compound, case, method, remark, result
O vacancy near where SiO₂ meets the (112̄0) face of 4H-SiC, "z = 1.7 Å into a-SiO₂ (z = 0 at interface 2), bonding neighbors: 2 Si", HSE06, one site in one model; a metastable level; the defect moves or rebonds away from this site; this method missed its lab check, "+1/0 CTL referenced to the VBM of amorphous SiO₂ 3.18 eV; thermodynamic transition level (+1/0), energy below the conduction band minimum of amorphous SiO₂ 4.29 eV"
"interstitial hydrogen near the SiO₂-on-Si₀.₇₅Ge₀.₂₅(110) interface, Si₀.₇₅Ge₀.₂₅ strained to Si", "depth 0.6 Å in Si₀.₇₅Ge₀.₂₅ (interface 2), 2-fold Si coordination for q = +1, 1-fold for q = -1", HSE06, one site in one model; a metastable level; this method missed its lab check, "0/-1 CTL referenced to the VBM of amorphous SiO₂ 4.17 eV; thermodynamic transition level (0/-1), energy below the conduction band minimum of amorphous SiO₂ 3.31 eV"